Simulation summary

Formula, Case, Theory, Remark, Result
AlHBr adsorbed on Mo(110), -, RPBE//rev-vdW-DF2, "the same calculation in rev-vdW-DF2 missed its lab check; a bond is so stretched that an adsorbate may be little more than its pieces; some starts fell apart, so it may be short-lived", ΔEf vs. Al(s) and HBr(g) -2.13 eV
SiN(CH3)2 adsorbed on Si-terminated TaSi2(10-12), -, RPBE//rev-vdW-DF2, the same calculation in rev-vdW-DF2 missed its lab check, formation energy w.r.t. CH4(g) + NH3(g) + SiH4(g) + H2(g) 1.63 eV
Ru(C2H4)Cp(CO)2 adsorbed on Ru(10-11), -, rev-vdW-DF2, "this method missed its lab check; a ligand is bound by another atom than usual; some starts fell apart, so it may be short-lived", "formation energy taking Ru(s), CH4(g), H2O(g) and H2(g) as the reference states 6.58 eV"
Al/Co-terminated CoAl(110) with adsorbed cyclo-C(CH2CH3)CH2CH2CHCH, -, rev-vdW-DF2, this method missed its lab check, formation energy relative to CH4(g) and H2(g) 5.04 eV
atomic H adsorbed on Rh(211), -, optB88-vdW//rev-vdW-DF2, the same calculation in rev-vdW-DF2 missed its lab check, formation energy relative to H2(g) -0.52 eV
SiBrCH3 adsorbate on the Si termination of hexagonal MoSi2(10-11), -, optB88-vdW//rev-vdW-DF2, "the same calculation in rev-vdW-DF2 missed its lab check; some starts fell apart, so it may be short-lived", formation energy w.r.t. CH4(g) + SiH4(g) + HBr(g) + H2(g) -1.63 eV
Co(CO)(NO)/CoSi2(111) (Si-terminated), -, optB88-vdW//rev-vdW-DF2, the same calculation in rev-vdW-DF2 missed its lab check, "reaction energy of formation from solid cobalt and the gases CH4, H2O, NH3 and H2 2.90 eV"
cyclo[CH(SiI2)CHCHCHCH] ring adsorbed on the Si-terminated TiSi2(111) surface (C54 structure), -, optB88-vdW//rev-vdW-DF2, the same calculation in rev-vdW-DF2 missed its lab check, formation energy w.r.t. HI(g) + SiH4(g) + CH4(g) + H2(g) 3.03 eV
self-trapped holes (a peroxide at charge +2) in amorphous Ga-Zn oxide (Ga:Zn = 1:1), "on atoms within a few Å of an O site at the top of the valence band, originally bonded to Zn at 1.89 Å, Zn at 1.90 Å, Zn at 1.91 Å, Fermi level at the conduction band minimum, against the perfect film", HSE06, "a learned potential made the glass; not checked against measurements, and a related check on crystals missed; one site in one model", formation energy in charge state +2 4.84 eV
IrO(CH2CHCHCH2) adsorbed on the Ir (211) facet, -, optB88-vdW//rev-vdW-DF2, the same calculation in rev-vdW-DF2 missed its lab check, "formation energy taking Ir(s), CH4(g), H2O(g) and H2(g) as the reference states 2.37 eV"
CH2CCHC adsorbed on the Co (0001) facet, -, RPBE//rev-vdW-DF2, the same calculation in rev-vdW-DF2 missed its lab check, formation energy relative to CH4(g) and H2(g) 6.15 eV
substitutional N at the O site in low-density amorphous InGaZnO4 (ρ = 5.53 g/cm³), "O position with first-shell Ga at 1.81, 1.90 Å and In at 2.14 Å in the undefected host, EF at the CB minimum, (1/2)N2 and (1/2)O2 as energy references", DD-PBE0, "a learned potential made the glass; not checked against measurements, and a related check on crystals missed; a single hole may be bound too weakly; one site in one model", formation energy in charge state 0 4.64 eV
O at an interstitial site in amorphous In-Ga-Zn oxide (In:Ga:Zn = 1:3:2 at. ratio), "at a site where it rests at charge 0 as a peroxide ion, with O bonded to Zn at 1.98 Å, Zn at 2.07 Å, and O bonded to Ga at 1.85 Å, Ga at 2.13 Å, Fermi level at the conduction band minimum, against ½O2", DD-PBE0, "a learned potential made the glass; not checked against measurements, and a related check on crystals missed; one site in one model", formation energy in charge state 0 0.96 eV
an O vacancy holding one H in amorphous In-Ga-Zn oxide (In:Ga:Zn = 2:1:2), "mean over sites, Fermi level at the conduction band minimum, against ½O2 and ½H2", HSE06, "a learned potential made the glass; not checked against measurements; some of its traps are shallow in r2SCAN, and may ionise in a larger cell", formation energy in charge state -1 4.59 eV
H_i close to the Si(001)–HfO2 boundary, "6.9 Å into the amorphous HfO2 from interface 2, the lower (001) face of Si against HfO2, bonded to 1 O at charge +1, bonded to 2 Hf at charge -1, Fermi level at the VBM of Si, against H2 molecules", r²SCAN, one site in one model; not checked against measurements, defect formation energy in charge state +1 -0.24 eV; defect formation energy in charge state -1 1.64 eV
C substituting for Si close to the interface of SiO2 with the polar 4H-SiC surfaces, "1.4 Å into the 4H-SiC from interface 2, the C face, (000-1), of 4H-SiC against SiO2, at a site bonded to 4 C, Fermi level at the VBM of 4H-SiC, against graphite and Si", HSE06, one site in one model; not checked against measurements, defect formation energy in charge state +1 3.47 eV; defect formation energy in charge state 0 3.41 eV; defect formation energy in charge state -1 7.04 eV
O-site N in amorphous Ga-Zn mixed oxide ([Ga]:[Zn] = 5:1), "O site, d(Ga–O) = 1.87, 1.93, 1.95 Å in the defect-free cell, EF = E_CBM, chemical potentials from ½N2 and ½O2", HISS, "a learned potential made the glass; not checked against measurements, and a related check on crystals missed; a single hole may be bound too weakly; one site in one model", formation energy in charge state 0 4.79 eV
PH adsorbed on the Cu (111) facet, -, RPBE//rev-vdW-DF2, the same calculation in rev-vdW-DF2 missed its lab check, formation energy relative to PH3(g) and H2(g) -0.09 eV
interstitial H near the interface of amorphous HfO2 on amorphous InGaZn4O7, "5.8 Å into the amorphous HfO2 from interface 2, bonded to 1 O at charge +1, bonded to 2 Hf at charge -1, Fermi level at the VBM of amorphous InGaZn4O7, against H2 molecules", HSE06, one site in one model; not checked against measurements, defect formation energy in charge state 0 2.48 eV; defect formation energy in charge state -1 4.53 eV
single N-for-O substitution in an amorphous oxide with cation composition In:Ga:Zn = 10:1:1, "O site originally coordinated by Zn (2.03 Å) and three In (2.13, 2.16, 2.37 Å), EF at the CBM, referenced to ½N2 and ½O2", r²SCAN, "a learned potential made the glass; not checked against measurements, and a related check on crystals missed; one site in one model", formation energy in charge state -1 4.11 eV
Ir(EtCp) adsorbed on Si-terminated IrSi(011) (axes b < a < c), -, r2SCAN+rVV10//rev-vdW-DF2, the same calculation in rev-vdW-DF2 missed its lab check, "formation energy (reference species: Ir(s), CH4(g), H2(g)) 6.10 eV"